β-Co₂As₂O₇, pressurized to 5 GPa | optB88-vdW+U | calculated band gap: 2.46 eV
tetragonal ordered Mg₀.₅Zn₀.₅O (#123) | BEEF-vdW | volume: 10.0 Å³ per atom
isoferroplatinum (FePt₃) | TPSS (remark: not the ground state) | density of states within about 0.2 eV of the Fermi level: 1.022 states/eV per atom | mean Fermi velocity: 3.413 10⁵ m/s | spin polarisation near the Fermi level: -35.67 % | largest spin moment on one atom: 3.267 μB [expt.: ordered moment 3.3 μB (for Fe)]
Li2CdI4 (Cmmm) | DFT-PBEsol | bulk modulus: 18 GPa
rhombohedral ordered Sn₀.₂₅Ge₀.₇₅ (#160), +1.5% (0001) biaxial strain, out-of-plane dimension fixed | GFN1-xTB (tight binding) | energy relative to the unstrained cell: 5.293 meV/atom | mean in-plane stress, positive in tension: 2.072 GPa
tetragonal Zr₂AgCu (#99) | EAM (force field) | elastic constant C44: 57.60 GPa | Poisson's ratio (Hill average): 0.359 | longitudinal speed of sound in a polycrystal: 4.306 km/s | transverse speed of sound in a polycrystal: 2.020 km/s | elastic Debye temperature: 255.3 K
tetragonal Sc₆CuAuIn₄ (#139), +3% (001) biaxial strain, out-of-plane dimension fixed | MACE-MPA-0 (machine-learned potential) (remark: without LO-TO splitting) | top optical phonon: 185 cm⁻¹
rhombohedral ordered In₀.₂Al₀.₈As₀.₂Sb₀.₈ (#160) | PET-OMAD-S (machine-learned potential) | volume: 28.9 Å³ per atom